Calculated properties

| crystal | system | method | remark | Si 2p3/2 core-electron binding energy (CEBE) from the adsorbate-free substrate's vacuum level on a scale anchored to one measured line [eV] | Si 2p3/2 core-level shift with respect to the substrate line [eV] |
|---|---|---|---|---|---|
| α-cristobalite SiO2(101) surface with 4.9 F atoms per nm² | surface Si atom (bonded to F and 3 O, and to N of the adsorbate; 1.2 Å below the adsorbate-free surface's top heavy atom) beside intact adsorbed SiMe3(NMe2), at a coverage of 0.61/nm² | PBEsol ΔSCF on r²SCAN+rVV10 geometries | its lab check passed, but had no case like this | 109.20 | -0.31 |